| formula | space group | case | method | remark | result |
|---|---|---|---|---|---|
| α-Al2O3 | - | substitutional C on the O site paired with substitutional Si on the Al site, charge 0, spin 1/2, about C1 symmetry, nucleus: O with 4 Al at 1.85 to 1.97 Å, 2.74 Å from the atom with the most spin | HSE06 hybrid DFT | - | ¹⁷O Fermi contact term -24.4 MHz; ¹⁷O dipolar hyperfine coupling T (A∥ = a_iso + 2T) -5.21 MHz; C_Q(¹⁷O) 2.31 MHz; asymmetry parameter of the electric-field-gradient (EFG) tensor 0.44; atomic spin population (Voronoi partitioning) 0.036 electrons; l = 0 projected spin population in the atom's PAW sphere 0.003 electrons |
| transition state for diffusion of P into the Si-terminated hexagonal MoSi2(10-11) surface | - | between the most stable adsorbed and absorbed (≤ 2.15 Å deep) states of P, at 1.4 atoms/nm² | rev-vdW-DF2 | the saddle leads to a state with a displaced host atom | vibrational wavenumber of P in the frozen host (lower of two modes normal to the path) 263 cm-1; P vibrational frequency (higher of two transverse modes, frozen lattice) 493 cm-1 |
| monoclinic HfO2 | P2_1/c | substitutional Ca on the Hf site paired with substitutional S on the O site, charge -1, spin 1/2, on the O site with 3 Hf at a mean 2.08 Å, about C1 symmetry, nucleus: O with 3 Hf at 2.08 to 2.15 Å, 2.57 Å from the atom with the most spin | HSE06 hybrid DFT | this charge is never the stable one | ¹⁷O Fermi contact term -7.37 MHz; ¹⁷O dipolar hyperfine coupling T (A∥ = a_iso + 2T) -4.93 MHz; atomic spin population (Voronoi partitioning) 0.029 electrons; l = 0 projected spin population in the atom's PAW sphere 0.001 electrons; site-projected net spin of p character (PAW sphere) 0.023 electrons |
| Al0.25Ga0.75N grown pseudomorphically on GaN(0001) | - | Ga atom (bonded to 3 N at 1.88 Å and 1 H at 1.95 Å; bonded to the added H; 4.3 Å into the GaN from the interface at the Ga face (0001) of GaN) at interstitial H (charge +1; 2.4 Å into the GaN from the interface at the Ga face (0001) of GaN) in a stack | PBEsol ΔSCF on HSE06 geometries | atoms' shifts narrowly missed their lab check; one small model of the interface; the alloy is an ordered stand-in | Ga 2p BE shift vs. the same atom without the defect 1.04 eV; initial-state contribution to the Ga 2p core-level shift relative to the same atom without the defect 1.19 eV; final-state (screening) contribution to the Ga 2p binding energy shift relative to the same atom in the defect-free structure -0.15 eV |
| NbC (niobium carbide) | Fm-3m | migration of the Ga interstitial | r2SCAN meta-GGA | - | QTAIM (Bader) net atomic charge of Ga at the saddle point 0.73 e; Ga magnetic moment at the saddle point 0 Bohr magnetons; V_rel (saddle point) 21.5 Å³; minimum Ga-C distance at the transition state 1.83 Å; minimum Ga-Nb distance at the transition state 2.24 Å |
| RuCp2/TiC(100), bare surface | - | coverage 0.82 × 10¹⁴ cm⁻², molecular state | r²SCAN+rVV10 | - | E_def,surf 0.01 eV; adsorbate distortion energy 0.00 eV; adsorbate-surface interaction energy relative to the deformed fragments -0.67 eV; E_c^nl contribution to E_ads -0.45 eV |
| underdense amorphous InGaZnO4 of density 4.75 g/cm³ | - | hydroxyl's H at interstitial H (charge +1) | r2SCAN meta-GGA | such values missed their lab check, which had only other elements; a learned potential made the glass; some sites aren't minima in HSE06; some sites include a lasting rearrangement of the glass | magnitude of the ²H NQCC C_Q, 33-site average 0.255 MHz; minimum magnitude of the ²H quadrupolar coupling constant C_Q over 33 sites 0.116 MHz; largest absolute ²H quadrupole coupling constant C_Q among 33 sites 0.312 MHz; spread (1 s.d.) in the absolute value of the nuclear quadrupole coupling constant C_Q of ²H among 33 sites 0.048 MHz |
| single bismuth atom on the (100) face of nickel | - | - | RPBE | - | minimum adatom–Ni distance at the TS of the lowest-barrier hop 2.50 Å; saddle-point height over the outermost atom of the clean surface, lowest-energy hopping path 2.09 Å; net atomic charge from Bader analysis at the saddle of the easiest hop 0.25 e; magnitude of the adatom's Hirshfeld spin moment at the transition state of the lowest-barrier hop 0.02 Bohr magnetons |
| nitrogen vacancy (V_N) in the vicinity of the HfO2/GaN(0001) interface | - | in GaN, 1.5 Å from interface 1 (GaN (0001), Ga face, against HfO2), 4 Ga neighbours | HISS | one site in one model; the defect moves or rebonds away from this site; includes a wider rearrangement of the stack; not converged with the cell's size; the same calculation in HSE06 missed its lab check | thermodynamic charge transition level ε(+3/+1) referenced to the GaN valence band maximum 1.97 eV |
| reaction AlH(N(CH3)3)* → Al(N(CH3)3)* + H* on Al/Cu-terminated η2-CuAl(001) (axes b < c < a) | - | - | r²SCAN+rVV10//rev-vdW-DF2 | the same calculation in rev-vdW-DF2 missed its lab check | reaction barrier measured from the adsorbed reactant 0.78 eV |
| cubic Y2O3 | Ia-3 | substitutional Al on the Y site, charge +1, spin 1/2, on the Y site with 6 O at a mean 2.28 Å, about C1 symmetry, nucleus: O with 1 Al at 1.87 Å and 3 Y at 2.39 to 2.57 Å, 2.77 Å from the atom with the most spin | DD-PBE0 on HSE06 geometries | - | ¹⁷O Fermi contact term -9.91 MHz; ¹⁷O dipolar hyperfine coupling T (A∥ = a_iso + 2T) -13.4 MHz; C_Q(¹⁷O) -2.43 MHz; atomic spin population (Voronoi partitioning) 0.077 electrons |
| uncovered (111) face of In2O3 in its bixbyite form | - | surface O atom (bonded to H and 3 In; 0.1 Å above the adsorbate-free surface's top heavy atom) beside reacted HCl (split into Cl (on In) and H (on O)), areal coverage of 0.56 per square nanometer | r²SCAN on r²SCAN+rVV10 geometries | other products may be lower | atoms-in-molecules (AIM) charge on O in the ground state -1.32 e; net Bader charge of the core-ionized oxygen atom, core-hole charge included -0.85 e |
| N-doped m-HfO2 (P21/c), 3.12% of anion sites substituted, with 1.56% compensating O vacancies | - | in its most stable orientation for a coherent match to the (111) plane of the polar polymorph under 0% biaxial strain, Hf32O61N2 supercell | r²SCAN+rVV10 | not checked against measurements; the monoclinic phase is strongly distorted | energy referenced to the polar Pca21 film 41.1 meV per formula unit |
| Ge | - | P on a lattice site paired with S on a lattice site, at the measured lattice, charge +1, C3v symmetry, local vibrational mode: the 2nd highest of 2, 2-fold degenerate | r2SCAN meta-GGA | - | harmonic isotope shift for ³²S → ³⁴S at the S atom of the defect -5.6 cm-1 |
| vacant N site near the junction of Si2N2O with the (001) surface of Si | - | 1.4 Å from interface 1 in a-Si2N2O, coordinated by 3 Si | HSE06 hybrid DFT | one site in one model; one charge is only metastable; this method missed its lab check | trap energy E_T − E_V for the +1/0 transition, referenced to the Si valence band 1.77 eV; energy from the +1/0 defect level up to the conduction band minimum of silicon -0.65 eV; E_t − E_v (+1/0), a-Si2N2O 3.33 eV; depth of the (+1/0) defect level below the conduction band edge of amorphous Si2N2O 1.68 eV |
| a-InZnO (In:Zn = 5:1) | - | O atom (bonded to 2 In and 1 Zn; 2.50 Å from the defect) at interstitial H (charge -1; as H on metal; nearest metals In at 1.8 Å, In at 1.9 Å, Zn at 2.2 Å, Zn at 3.5 Å and In at 3.5 Å) | HSE06 on r²SCAN geometries | such values missed their lab check; a learned potential made the glass; usually not the lowest form at this charge | ¹⁷O quadrupolar coupling constant C_Q 3.19 MHz |
| AlN (aluminum nitride) | - | substitutional C on the Al site, charge +2, Cs symmetry, local vibrational mode: the highest of 3 | HSE06 at r²SCAN's lattice | - | harmonic vibrational frequency 1134 cm-1 |
| H-passivated GaN(0001), except at the reaction site | - | reaction N2H4(g) + CH3* → N2H3* + CH4(g) (exchange with a surface group; the molecule's H atom bonds to the surface group's C atom, and the rest of the molecule stays on the surface) at a surface Ga atom, H on 3 of every 4 surface atoms, including a neighbouring Ga, 1.05 nm² slab cell | transition-state theory on RPBE//r²SCAN+rVV10 | not checked against measurements | log10 of the number of barrier crossings per second per free site from the gas at 1 Torr, 700 °C -1.1; log10 of the number of barrier crossings per second per free site from the gas at 1 Torr, 900 °C -0.8; log10 of the number of barrier crossings per second per free site from the gas at 1 Torr, 1100 °C -0.5; log10[k(700 °C)/s⁻¹], starting from the adsorbed state 6.2; log10[k(900 °C)/s⁻¹], starting from the adsorbed state 7.4; log10[k(1100 °C)/s⁻¹], starting from the adsorbed state 8.2 |
| a Ge dangling bond (backed by two Ge and one Si) with added OH near the interface of SiO2 on relaxed Si0.25Ge0.75(001) | - | 0.5 Å into the Si0.25Ge0.75 from interface 2 | r2SCAN meta-GGA | one site in one model; one charge is only metastable; a lower structure may be missing; the passivant doesn't stay bonded at the defect; the defect moves or rebonds away from this site; its rebonding leaves an atom further out short of a bond; the same calculation in HSE06 missed its lab check | thermodynamic charge transition level ε(0/-2) referenced to the Si0.25Ge0.75 valence band maximum 0.74 eV |
| perovskite BaTiO3/CaTiO3 (001) superlattice | - | 1 and 1 cation planes in turn, stress-free, space group Pmm2, pseudocubic axes a ≤ b | r²SCAN+rVV10 | not checked against measurements; the cell is polar, so this may be a frozen ferroelectric's response | polarization estimated from nominal ionic charges 35.7 μC cm⁻² |
| Cl on O's site in amorphous Ga2O3 | - | at an O site originally bonded to Ga at 1.86 Å, Ga at 1.86 Å, Ga at 1.91 Å | r2SCAN meta-GGA | a learned potential made the glass; not checked against measurements; one site in one model | Fermi level, counted upwards from the conduction band minimum, at which the ion takes two electrons and parts into a neutral O vacancy and a distant ion (charge +1) -0.19 eV |
| amorphous SiO2 with 4.1 × 10¹⁴ OH groups/cm² | - | reaction O-SiMe2Cl* + H2O → O-SiMe2(OH)* + HCl (co-reactant's ligand exchange; following O-H* + SiMe2Cl2 → O-SiMe2Cl* + HCl; the grafted Si is bonded to one O of the surface), cell area 1.45 nm² | transition-state theory on RPBE//r²SCAN+rVV10 | r2SCAN+rVV10 missed its lab check on barriers; one patch of a glass that a learned potential made | base-10 log of the elementary-step rate constant, in s⁻¹, from the adsorbed initial state at 300 °C -1.2; base-10 log of the elementary-step rate constant, in s⁻¹, from the adsorbed initial state at 400 °C 0.3 |
| V_O–H pair near the amorphous Al2O3/β-Ga2O3(-201) heterointerface | - | d_int = 3.1 Å (in a-Al2O3, from interface #1) | HSE06 hybrid DFT | one site in one model; one charge is only metastable; the passivant doesn't stay bonded at the defect; includes a wider rearrangement of the stack; its depth differs with its charge; this method missed its lab check | (+3/+2) trap energy level above the β-Ga2O3 valence band (E_T − E_V) 5.02 eV |
| TiAl | P4/mmm | free-standing 1.01 nm diameter [100] nanowire, indices of the four-atom cell, 20 atoms per repeat, as Al10Ti10 | PBEsol on rescaled r²SCAN geometries | - | density of states at the Fermi level 1.03 states/(eV atom) |